Computed values

When a (10-11)-oriented surface of N1 Zr6 (P-3m1) is calculated with r2SCAN meta-GGA, the work function Φ is 3.56 eV.